crystal; space group; system; theory; E_f [eV per atom]; measured
scandium gallium oxide (Sc2Ga4O9); P-3c1; -; DFT (r2SCAN); -2.63; -
TlIn7Te8Se4; P1; -; DFT (r2SCAN); -0.48; -
zirconium oxide (Zr3O); P63/mcm; -; DFT (r2SCAN); -1.44; -
TlGeTeO6; P312; -; r2SCAN+rVV10; -1.33; -
NaLi2Tl3Cu2In2S10; C2; -; DFT (r2SCAN); -0.70; -
lanthanum copper oxide (La2Cu3O2); P-3m1; -; DFT (r2SCAN); -1.74; -
cesium magnesium gallium telluride (CsMgGaTe3); Cmcm; -; HSE06+D3; -0.90; -
Mo2ReGeSi5; I4mm; -; DFT (r2SCAN); -0.31; -
cadmium indium tin phosphide (CdIn6SnP8); F-43m; -; r2SCAN+rVV10; -0.28; -
tantalum niobium telluride (Ta2Nb3Te4); C2/m; -; DFT (r2SCAN); -0.36; -
MgPdTeO6; P42nm; -; DFT (r2SCAN); -1.33; -
SrIr4Al2Si2; P4/mmm; -; DFT (PBEsol); -0.88; -
ThOTe; P4/nmm; -; DFT (r2SCAN); -2.90; -
Be2GeSiN4; I-42m; -; DFT (r2SCAN); -1.08; -
barium lead selenide (BaPb26Se27); Fm-3m; -; HSEsol; -0.66; -
hafnium palladium arsenide (Hf3Pd4As4); Pm; -; DFT (r2SCAN); -0.85; -
Sc2Zr3Pb2B8; P-3m1; -; DFT (r2SCAN); -0.83; -
PdGaOsAsTe2; P21/c; -; r2SCAN+rVV10; -0.32; -
lutetium zirconium sulfide (Lu2Zr3S9); R-3m; -; r2SCAN+rVV10; -1.96; -
barium hafnium phosphide (BaHfP2); R-3m; -; DFT (r2SCAN); -1.32; -
calcium rhodium niobium oxide (Ca2RhNbO6); P21/c; -; hybrid DFT (HSE06); -2.54; -
TbBiCu2O2S2; P4mm; -; hybrid DFT (HSE06); -1.46; -
osmium zinc aluminum silicide (Os4ZnAl6Si); P1; -; DFT (r2SCAN); -0.53; -
Ag4Hg2Ge2Se3S5; P1; spin-unpolarized; DFT (r2SCAN); -0.28; -
titanium(IV) oxide; C2/m; -; hybrid DFT (HSE06); -3.15; TiO2 (phase not stated): formation enthalpy -944 kJ/mol (298 K)
lithium yttrium copper iodide (Li2YCuI6); Pmn21; -; r2SCAN+rVV10; -1.20; -
Ta14W2Bi intermetallic; I4/mmm; spin-unpolarized; r2SCAN+rVV10; 0.06; -
LaOI; R-3m; -; DFT (r2SCAN); -2.94; -
magnesium ditantalate; Pbcn; -; DFT (r2SCAN); -3.09; -
hafnium titanium nitride (Hf6TiN8); Fm-3m; -; DFT (PBEsol); -1.84; -
PdPt2RhSe4I2F2; Pm; -; rev-vdW-DF2; -0.53; -
Bi2TeO6; P212121; -; DFT (r2SCAN); -1.26; -